First-principles data

With DFT-r2SCAN, we obtain for the beryllium–boron complex (Be_i–B_Ga) in α-gallium nitride (charge 0, C1 but nearly Cs symmetry, local vibrational mode: the 11th highest of 13, in a phonon gap) (remark: its lab check passed, but had no case like this) a harmonic vibrational frequency shift on substituting ¹⁰B for the defect's ¹¹B of 2.2 cm^-1.

With DFT-r2SCAN, we obtain for N on Ge's site next to interstitial O in diamond-cubic Ge [Fd-3m] (at the measured lattice, charge -1, C1 symmetry, local vibrational mode: the 2nd highest of 4) a harmonic wavenumber shift Δν on substituting ¹⁸O for ¹⁶O at the defect's oxygen site of -1.1 cm^-1 and a Δω_harm (¹⁴N → ¹⁵N at the defect N) of -20.2 cm^-1.

Calculations on the zinc–nitrogen complex (Zn_In–N_O) in bixbyite indium oxide [No. 206] (charge +3, C1 symmetry, local vibrational mode: the 2nd highest of 3, an asymmetric O-N-O stretch) with DFT-r2SCAN (remark: its lab check passed, but had no case like this) yield a Δω_harm (¹⁴N → ¹⁵N at the defect N) of -19.2 cm^-1.

With DFT-r2SCAN, we obtain for the silicon–germanium complex (Si_Y–Ge_Y) in cubic yttrium oxide (charge 0, C1 symmetry, local vibrational mode: the 3rd highest of 4, mainly a stretch of O-Si) (remark: its lab check passed, but had no case like this) a harmonic vibrational frequency shift on substituting ³⁰Si for the defect's ²⁸Si of -8.3 cm^-1.

Calculations on the nitrogen–silicon complex (N_i–Si_C) in 4H-silicon carbide (4H polytype, charge +1, C1 symmetry, local vibrational mode: the 2nd highest of 5, in a phonon gap) with DFT-r2SCAN (remark: its lab check passed, but had no case like this) yield a harmonic vibrational frequency shift on substituting ³⁰Si for the defect's ²⁸Si of -2.4 cm^-1 and a ¹²C→¹³C isotope shift of the harmonic frequency for one C atom 2.10 Å from the defect's Si of -5.0 cm^-1.